First-principles data

crystal  space group  case  method  remark  result
intermetallic Cs₂Rb₂HgBi₂  R3̄m  -  HSE06 hybrid DFT  -  E_f -0.46 eV per atom
(100)-oriented intermetallic NbW₂ surface  Cmmm  6.4 Å thick  r2SCAN+rVV10  -  WF 4.16 eV
intermetallic Fe₈Sn  I4/mmm  -  PET-OMat-S (machine-learned potential)  without LO-TO splitting  highest optical phonon frequency at Γ 265 cm⁻¹
Au3Sn2Bi  P21/m  (010) surface, 8.4 Å film  r2SCAN meta-GGA  -  surface energy per unit area 0.54 J m⁻²